Simulation summary

crystal; symmetry; case; functional; remark; surface energy σ [J m-2]; experiment
orthorhombic ordered Ba0.5Ca0.5TiO3; Amm2; (0 1 1) surface plane; r2SCAN+rVV10; -; 1.37; -
orthorhombic Sr2NiGe3; Fmmm; (1 1 0) surface plane, spin-paired calculation; DFT (PBEsol); -; 0.88; -
tetragonal MgInGaO4; P4122; (2 1 1) surface plane; DFT (r2SCAN); may be polar; 1.60; -
orthorhombic ZrMoMn; Imma; (2 1 1) surface plane; DFT (r2SCAN); -; 2.33; -
hexagonal V5Si3N; P63/mcm; (0001) surface plane; DFT (r2SCAN); -; 2.51; -
tetragonal Ta3Pd2; I4/mmm; (0 0 1) surface plane; DFT (PBEsol); -; 1.96; -
spinel CoCr2O4; Fd-3m; (1 1 1) surface plane; r2SCAN+U; -; 2.15; -
Cs2Cd3Te4; Ibam; (001) surface; r2SCAN+rVV10; may be polar; 0.70; -
orthorhombic PbGeSe2; Pmc21; (0 0 1) surface plane; r2SCAN+rVV10; -; 0.55; -
ZrTi2Ge; P42/n; (210) surface; r2SCAN+rVV10; -; 2.00; -
Cu6Sn5; C2/c; (21-1) surface; DFT (r2SCAN); -; 0.89; -
D023 MnPd3; -; (1 1 6) surface plane; DFT (r2SCAN); -; 1.66; -
tetragonal Zn2GeS4; I-42m; (1 0 0) surface plane; DFT (r2SCAN); -; 0.45; -
L12 MgAg3; -; (1 1 1) surface plane; DFT (r2SCAN); -; 0.93; -
alpha-Si3N4; P31c; (10-12) surface plane; DFT (r2SCAN); -; 2.94; Si3N4 (phase not stated): mean surface energy 1.8 J/m² (clean powder)
orthorhombic ErWC2; Pnma; (1 0 2) surface plane; DFT (r2SCAN); -; 2.01; -
CoGa2Se4; P-3m1; (0001) surface; r2SCAN+rVV10; -; 0.14; -
Pt2Mo-type MoNi2; -; (0 1 3) surface plane, spin-paired calculation; DFT (r2SCAN); -; 2.75; -
Mg2Cu3Si; P63/mmc; (10-10) surface; DFT (r2SCAN); -; 1.33; -
tetragonal GdNiGa3Ge; I4/mmm; (1 0 1) surface plane; DFT (r2SCAN); -; 0.90; -
trigonal LiNiSb2; P-3m1; (10-13) surface plane, spin-paired calculation; DFT (r2SCAN); -; 0.59; -
cubic CuZnSb; F-43m; (1 1 0) surface plane; DFT (r2SCAN); -; 0.67; -
tetragonal ordered Mg0.25Hg0.25Zn0.5S; I-42m; (1 0 2) surface plane; r2SCAN+rVV10; -; 0.60; -
rhombohedral Lu2Co3Al; R-3m; (01-15) surface plane; DFT (r2SCAN); -; 1.65; -